Crystal	Symmetry	Theory	Magnetic moment [μB per atom]
trigonal MgAl₂Te₂S₂	P-3m1	r2SCAN	0.00
Na3Hg3Pb2Sb	P63/mcm	r2SCAN	0.00